formula; space group; method; result
rhombohedral Bi2Sb2Te3Se3; R3m, no. 160; r2SCAN+rVV10; "298 K rms displacement ⟨u_c²⟩^(1/2) of selenium atoms 0.120 Å; rms thermal displacement of Se atoms normal to the c axis at 298 K 0.101 Å"
orthorhombic MnLa2N3; Immm, no. 71; r2SCAN meta-GGA; "La a-axis RMS displacement at 298 K 0.067 Å; rms vibrational amplitude of La in the b direction at 298 K 0.067 Å; 298 K rms displacement ⟨u_c²⟩^(1/2) of lanthanum atoms 0.063 Å; Mn a-axis RMS displacement at 298 K 0.081 Å; rms vibrational amplitude of Mn in the b direction at 298 K 0.057 Å; 298 K rms displacement ⟨u_c²⟩^(1/2) of manganese atoms 0.063 Å"